Ti3Pd4 [R-3], neutral Pd vacancy (14-fold site), 28-atom cell, Ti-rich / r2SCAN+SOC / formation energy 0.64 eV
NbMoCo₄ [P6̄m2, no. 187], neutral Mo vacancy (VMo), 36-atom simulation cell, with respect to the elemental phases / PET-OMat-S (machine-learned potential) / formation energy 2.08 eV
CdZn₇S₆Se₂ [P1, no. 1], neutral Zn vacancy (VZn) (site 5 of 7), 32-atom simulation cell, with respect to the elemental phases / SevenNet-0 (machine-learned potential) / formation energy 2.51 eV
Sc₃Ir₂Cu [Cmmm, no. 65], neutral He in an interstitial position (Heᵢ), 24-atom simulation cell, with respect to the elemental phases / PET-MAD-S 1.6 (machine-learned potential) / formation energy 2.57 eV
Sc₂GeSb₂Te₇ [P3̄m1, no. 164], neutral O in an interstitial position (Oᵢ), 36-atom simulation cell, with respect to the elemental phases / SevenNet-0 (machine-learned potential) (remark: doubtful: it includes the strain energy of another functional's geometry) / formation energy -3.01 eV
Y₂InP [R3̄m, no. 166], neutral P vacancy (VP), 28-atom simulation cell, with respect to the elemental phases / DFT-r2SCAN / formation energy 4.18 eV
MnVP2O8F2 [P-1], neutral O vacancy (site 2 of 4), 28-atom cell, from the pure elements / DFT-r2SCAN / formation energy 2.35 eV
Pb₄SnS₅ [C2/m, no. 12], neutral Sn antisite on the Pb site (SnPb) (site 1 of 2), 30-atom simulation cell, with respect to the elemental phases / SCAN+rVV10 (remark: doubtful: it includes the strain energy of another functional's geometry) / formation energy 0.48 eV
Mn6CoPt [P4/mmm], neutral Pt-on-Co antisite, 32-atom cell, from the pure elements / MACE-MPA-0 (machine-learned potential) / formation energy -0.31 eV
MgCrGaS₄ [Imma, no. 74], neutral Cr vacancy (VCr), 28-atom simulation cell, with respect to the elemental phases / MACE-MPA-0 (machine-learned potential) / formation energy 4.29 eV
PdAuSnBi [P3m1, no. 156], neutral Pd antisite on the Au site (PdAu), 36-atom simulation cell, with respect to the elemental phases / optB88-vdW (remark: doubtful: it includes the strain energy of another functional's geometry) / formation energy -0.49 eV
AuCu₁₄Zn [Amm2, no. 38], neutral Cu vacancy (VCu) (site 1 of 7), 48-atom simulation cell, with respect to the elemental phases / DFT (LDA) (remark: doubtful: it includes the strain energy of another functional's geometry) / formation energy 1.82 eV
TiTaNb₃ [P1̄, no. 2], neutral Ti antisite on the Nb site (TiNb) (next to 4 Nb, 2 Ta and 2 Ti), 30-atom simulation cell, with respect to the elemental phases / DFT-PBEsol / formation energy 0.13 eV
C15 ZrCo₂ [Fd3̄m, no. 227], neutral Zr vacancy (VZr), 24-atom supercell, Co-rich conditions / WC (remark: doubtful: it includes the strain energy of another functional's geometry) / formation energy 1.02 eV
Ru₂PtCuAl₂ [Cmmm, no. 65], neutral Al vacancy (VAl), 24-atom simulation cell, with respect to the elemental phases / rev-vdW-DF2 (remark: doubtful: it includes the strain energy of another functional's geometry) / formation energy 3.76 eV
Zr₄IrPt [P4/mcc, no. 124], neutral Pt interstitial (Ptᵢ), 24-atom simulation cell, with respect to the elemental phases / vdW-DF-C09 (remark: doubtful: it includes the strain energy of another functional's geometry) / formation energy 0.23 eV